rev-vdW-DF2 gives the band of the symmetric C-H stretch of CH3 bonded to O (3 modes per cell) at the reacting site before the step O-H* + O-Hf(OMe)3* → (O)2Hf(OMe)2* + MeOH (earlier: Hf(OMe)4 monomer binds at O-H and loses OMe as MeOH) on amorphous SiO2 with 4.1 OH/nm² (computational cell 1.5 nm² in area) (remark: such values missed their lab check in r2SCAN+rVV10; one small patch, and a learned potential made the glass) a harmonic wavenumber (intensity-weighted mean) of 2903 cm-1.

GGA-PBEsol gives the band of the antisymmetric deformation of CH3 bonded to Al (2 modes per cell) at the reacting site after the step AlMe3 → AlMe2* + Me* on Ru(0001), with a quarter layer of O in hcp hollows (2×2) (1.0 nm² cell) (remark: such values missed their lab check in r2SCAN+rVV10; the product may have lower forms) a harmonic wavenumber (intensity-weighted mean) of 1371 cm-1.

r²SCAN predicts that the F–B complex (F_i–B_Ge) in diamond-cubic germanium (space group Fd-3m, #227) (at the measured lattice, charge 0, Cs symmetry, local vibrational mode: the highest of 4, mainly a stretch of F-B) has a harmonic wavenumber of 680 cm-1, a harmonic wavenumber (64-site cell, one k-point) of 694 cm-1 and a harmonic wavenumber (¹⁰B in place of ¹¹B at the defect's B) of 703 cm-1.

GGA-PBEsol gives the band of the Ga-O stretch of O bonded to three Ga and Zn (mixed with the Zn-O stretch of O bonded to three Ga and Zn; one mode per cell) at the reacting site before the step O-GaMe2* + H2O → O-GaMe(OH)* + CH4 (earlier: GaMe3 binds at O-H and loses Me as CH4) on amorphous InGaZnO4 with 6.9 OH/nm² (computational cell 1.2 nm² in area) (remark: such values missed their lab check in r2SCAN+rVV10; one small patch, and a learned potential made the glass; noisy force constants; less sure, as it couples to atoms that were held) a harmonic wavenumber of 489 cm-1.

GGA-PBEsol gives the band of the C-O stretch of O bonded to C and two W (the lower in wavenumber of 2 such; one mode per cell) at the reacting site after the step Mo(CO)6 → Mo(CO)5* + CO* on bare W(110) surface (computational cell 1.1 nm² in area) (remark: such values missed their lab check in r2SCAN+rVV10; the product may have lower forms) a harmonic wavenumber of 998 cm-1.

r2SCAN+rVV10 predicts that the band of the skeletal bend at CH bonded to two C and three Mo (the 3rd highest in wavenumber of 5 such; one mode per cell) at the reacting site after the step Pt(MeCp)Me3 → Pt(MeCp)Me2* + Me* on bare Mo(110) surface (computational cell 1.1 nm² in area) (remark: such values missed their lab check in r2SCAN+rVV10; other bonds also changed, which the equation doesn't show; the product may have lower forms) has a harmonic wavenumber of 441 cm-1 and a harmonic wavenumber with D in place of H of 408 cm-1.

r2SCAN+rVV10 gives the band of the twist of CH2 bonded to two C (mixed with the rock of CH3 bonded to C; one mode per cell) at the reacting site after the step Si-H* + Ru(EtCp)(dmpd) → Si-Ru(EtCp)* + Hdmpd (dmpd = 2,4-dimethylpentadienyl) on H/Si(100)-(2×1) at 1 ML coverage (one H on each dimerized Si) (computational cell 1.2 nm² in area) (remark: the product may have lower forms) a harmonic wavenumber of 1279 cm-1 and a harmonic wavenumber with D in place of H of 976 cm-1.

GGA-PBEsol predicts that the band of the umbrella of CH3 bonded to Si (3 modes per cell) at the reacting site after the step O-H* + SiMe3(NMe2) → O-SiMe3* + HNMe2 on hydroxylated α-Al2O3(1-102), with 4.1 terminal OH and 4.1 bridging OH per nm² (1.2 nm² cell) (remark: such values missed their lab check in r2SCAN+rVV10; the product may have lower forms) has a harmonic wavenumber (intensity-weighted mean) of 1200 cm-1.

RPBE predicts that the C–C complex (CS–CS) in 2H-tungsten disulfide (space group P6_3/mmc, #194) (2H polytype, at the measured lattice, charge -1, D3h symmetry, local vibrational mode: the 3rd highest of 5, shared by the defect's C and C) has a harmonic wavenumber of 661 cm-1.

HSE06 at r2SCAN's lattice gives the Si–Si complex (SiGa–SiGa) in zinc-blende gallium phosphide (space group F-43m, #216) (charge +1, C2v symmetry, local vibrational mode: the highest of 6, shared by the defect's Si and Si) a harmonic wavenumber (64-site cell, one k-point) of 450 cm-1.

r2SCAN+rVV10 gives the band of the bend of OH bonded to Si (mixed with the Si-O stretch of OH bonded to Si; motion of the slab's own bonds; 2 modes per cell) at the reacting site after the step O-H* + MoO2Cl2 → O-MoO2Cl* + HCl on Si0.5Ge0.5(100) with OH at each dimer's Si site and H at its Ge site, arranged on alternate sides of the dimer row (computational cell 1.2 nm² in area) (remark: one random arrangement of the alloy; the product may have lower forms) a harmonic wavenumber (intensity-weighted mean) of 939 cm-1 and a harmonic wavenumber with D in place of H of 674 cm-1.

r2SCAN+rVV10 gives a loss peak (mostly the C-H stretch of CH3 bonded to two Rh; the lower in wavenumber of 2 such) in the infrared difference spectrum (after less before, reacting groups only, field normal to the surface, 20 cm-1 line width) of the step Me* + H* → CH4 (earlier: CH4 dissociates at a bond to H) on bare Rh(111) surface (computational cell 1.0 nm² in area) (remark: such values missed their lab check in r2SCAN+rVV10; the product may have lower forms) a harmonic wavenumber of 2423 cm-1.

GGA-PBEsol gives the band of the skeletal bend at Si bonded to C, N and two O (mixed with the Si-C stretch of C bonded to two C and Si; the highest in wavenumber of 3 such; one mode per cell) at the reacting site after the step N-H* + SiPh(OMe)3 → N-SiPh(OMe)2* + MeOH on β-Si3N4(0001) with 6.0 NH2 and 6.0 NH per nm² (1.5 nm² cell) (remark: such values missed their lab check in r2SCAN+rVV10; the product may have lower forms) a harmonic wavenumber of 723 cm-1.

rev-vdW-DF2 gives the band of the antisymmetric Hf-O stretch of O bonded to C and two Hf (mixed with the symmetric Hf-O stretch of OH bonded to two Hf; one mode per cell) at the reacting site after the step O-H* + Hf(OMe)4 → O-Hf(OMe)3* + MeOH on HfO2(-111) (monoclinic, hydroxylated, terminal OH 2.3/nm², bridging OH 2.3/nm²) (computational cell 1.3 nm² in area) (remark: such values missed their lab check in r2SCAN+rVV10; the product may have lower forms; less sure, as it couples to atoms that were held) a harmonic wavenumber of 467 cm-1.

GGA-PBEsol predicts that the band of the Si-O stretch of OH bonded to Si (the lower in wavenumber of 2 such; 8 modes per cell) at the reacting site before the step O-H* + MoO2Cl2 → O-MoO2Cl* + HCl on OH-functionalized 4H-SiC(0001) with one group per top-layer Si atom (computational cell 1.0 nm² in area) (remark: an idealized termination) has a harmonic wavenumber (intensity-weighted mean) of 833 cm-1.

RPBE at r2SCAN's lattice predicts that N on O's site next to Sc on Mg's site in MgO (space group Fm-3m) (charge 0, C4v symmetry, local vibrational mode: the only one, mainly a stretch of Sc-N) (remark: its lab check passed, but had no case like this) has a harmonic wavenumber of 743 cm-1.

r²SCAN predicts that Al on La's site next to a vacancy of La in hexagonal La2O3 (space group P-3m1) (charge -3, C1 but nearly Cs symmetry, local vibrational mode: the 3rd highest of 4) (remark: its lab check passed, but had no case like this) has a harmonic wavenumber of 635 cm-1 and a harmonic wavenumber (¹⁸O in place of ¹⁶O at an O 1.81 Å from the defect's Al) of 624 cm-1.

RPBE at r2SCAN's lattice predicts that the N–Mg complex (NAs–MgGa) in zinc-blende gallium arsenide (charge -1, C3v symmetry, local vibrational mode: the 3rd highest of 3) has a harmonic wavenumber (64-site cell, one k-point) of 313 cm-1.

rev-vdW-DF2 predicts that the band of the C-H stretch of CH3 bonded to N (2 modes per cell) at the reacting site after the step SiMe3(NMe2) → SiMe3* + NMe2* on bare Cu(100) (1.0 nm² cell) (remark: such values missed their lab check in r2SCAN+rVV10; the product may have lower forms) has a harmonic wavenumber (intensity-weighted mean) of 2894 cm-1.

r²SCAN predicts that the Si–O complex (SiIn–OP) in ZB indium phosphide (charge 0, Cs symmetry, local vibrational mode: the 8th highest of 8, in a phonon gap) (remark: its lab check passed, but had no case like this) has a harmonic wavenumber of 212 cm-1, a harmonic wavenumber (¹⁸O in place of ¹⁶O at the defect's O) of 210 cm-1 and a harmonic wavenumber (³⁰Si in place of ²⁸Si at the defect's Si) of 210 cm-1.

GGA-PBEsol predicts that the band of the symmetric C-H stretch of CH2 bonded to C and Ir (one mode per cell) at the reacting site after the step Ru(EtCp)2 → C14H17Ru* + H* (Ru(EtCp)2 dissociates at a C-H bond of an ethyl's CH3) on (2×2)-O/Ir(111), 0.25 ML in fcc hollow sites (computational cell 1.0 nm² in area) (remark: such values missed their lab check in r2SCAN+rVV10; the product may have lower forms) has a harmonic wavenumber of 2935 cm-1.

HSE06 at r2SCAN's lattice predicts that the Na–F complex (NaZn–FO) in zincite (zinc oxide) (charge 0, Cs symmetry, local vibrational mode: the 2nd highest of 2, in a phonon gap) (remark: its lab check passed, but had no case like this) has a harmonic wavenumber of 290 cm-1.

r2SCAN+rVV10 gives the band of the scissor of SH2 bonded to Zn (3 modes per cell) at the reacting site before the step S-H* + HfCl4 → S-HfCl3* + HCl on H2S-covered zinc-blende ZnS(110) (one molecule per topmost Zn, degree of dissociation into SH and H equal to 1/3) (computational cell 1.2 nm² in area) a harmonic wavenumber (intensity-weighted mean) of 1160 cm-1 and a harmonic wavenumber with D in place of H of 832 cm-1.

rev-vdW-DF2 gives the band of the antisymmetric C-H stretch of CH3 bonded to N (the 2nd highest in wavenumber of 3 such; 12 modes per cell) at the reacting site after the step Hf(NMe2)4 → Hf(NMe2)3* + NMe2* on bare GaN(10-10) (1.0 nm² cell) (remark: the product may have lower forms) a harmonic wavenumber (intensity-weighted mean) of 2924 cm-1.